a-HfO$_2$ (6.7 OH/nm²), reaction O-H* + HfCp(OMe)3 → O-Hf(OMe)3* + CpH (HfCp(OMe)3 = (cyclopentadienyl)trimethoxohafnium) at a full inhibitor layer of aniline (bound by aniline + OH* → C6H6N* + H2O; 4.2 per nm²), less one molecule per cell,, 1.19 nm² cell by optB88-vdW//r2SCAN+rVV10 (remark: not checked against measurements; one patch of a glass that a learned potential made) → reaction energy (from the separated reactants to the adsorbed products) -0.88 eV, reaction energy (from the separated reactants to the separated products) -0.70 eV
amorphous MoO3 with 4.1 OH per nm² (a model of molybdenum's native oxide), carrying the product of O-H* + Ru(EtCp)2 → O-Ru(EtCp)* + EtCpH, reaction Ru(EtCp)* + H2 → RuH(EtCp)* + H* (with that H on an atom that held the fragment), 1.46 nm² cell by rev-vdW-DF2//r2SCAN+rVV10 (remark: not checked against measurements; one patch of a glass that a learned potential made; the reference surface relaxed to a lower form) → reaction energy (from the separated reactants to the adsorbed products) -0.02 eV
a-SiO$_2$ (4.1 OH/nm²), reaction RuCpEt(CO)2 → Ru(C5H5)Et(CO)* + CO (RuCpEt(CO)2 = dicarbonyl(cyclopentadienyl)(ethyl)ruthenium) at a full inhibitor layer of bis(dimethylamino)dimethylsilane (bound by SiMe2(NMe2)2 + H* → SiC4H12N* + C2H7N; 2.1 per nm²), less one molecule per cell,, 1.45 nm² cell by rev-vdW-DF2//r2SCAN+rVV10 (remark: not checked against measurements; a product has no bond to the surface, and might desorb; one patch of a glass that a learned potential made; the reference layer relaxed to a lower form; the slab has a lower form) → reaction energy (from the separated reactants to the adsorbed products) 1.59 eV, reaction energy (from the separated reactants to the separated products) 2.03 eV
bare TiN(100) slab, reaction [C2H5S2]* + Ru(tmm)(CO)3 → [C2H5S2]Ru(tmm)(CO)2* + CO (Ru(tmm)(CO)3 = tricarbonyl(trimethylenemethane)ruthenium) at a full inhibitor layer of 1,2-ethanedithiol (bound by ethanedithiol → C2H5S2* + ½ H2; 3.4 per nm²), 1.78 nm² cell by optB88-vdW//r2SCAN+rVV10 (remark: not checked against measurements; the reference layer relaxed to a lower form) → reaction energy (from the separated reactants to the adsorbed products) 0.35 eV, reaction energy (from the separated reactants to the separated products) 0.48 eV
bare Ru(0001), reaction [C5H14NSi]* + HfCp2Me2 → Me* + [C5H14NSi]Hf(C5H5)2Me* (HfCp2Me2 = bis(cyclopentadienyl)dimethylhafnium) at a full inhibitor layer of (dimethylamino)trimethylsilane (bound by SiMe3(NMe2) → SiC5H14N* + ½ H2; 1.9 per nm²), 1.57 nm² cell by optB88-vdW//r2SCAN+rVV10 (remark: not checked against measurements) → reaction energy (from the separated reactants to the adsorbed products) 0.07 eV
bare W(110), reaction [C3H5O]* + HfCl4 → Cl* + [C3H5O]HfCl3 at a full inhibitor layer of acetone (bound by acetone → C3H5O* + ½ H2; 4.7 per nm²), 1.48 nm² cell by optB88-vdW//r2SCAN+rVV10 (remark: not checked against measurements) → reaction energy (from the separated reactants to the separated products) 0.08 eV
clean (100) surface of copper, reaction [C4H9S]* + HfCl4 → Cl* + [C4H9S]HfCl3 at a full inhibitor layer of butanethiol (bound by BuSH → C4H9S* + ½ H2; 5.9 per nm²), 1.01 nm² cell by r2SCAN+rVV10 (remark: not checked against measurements) → reaction energy (from the separated reactants to the separated products) 0.78 eV